DFT results

When TaNbAsP (space group Pmm2) (-1.5% biaxial strain parallel to (001)) is calculated with PBEsol (remark: doubtful), the average DOS within approximately ±0.2 eV of the Fermi level is 0.129 states/eV per atom.

When Sn₂GeTe₃ (space group P3̄m1) (ε_[0001] = -1%, uniaxial) is calculated with r2SCAN (remark: doubtful), the energy difference ΔE with respect to the unstrained lattice is 0.515 meV per atom.

We ran rVV10 on GeBi₂Sb₂Se₇ (space group P3m1) and found that its E_form is -0.31 eV/atom.

We ran HSE06@PBE on AlBN₂ (space group Cm) (-1% biaxial strain parallel to (001)) and found that its computed VBM–CBM gap is 3.59 eV.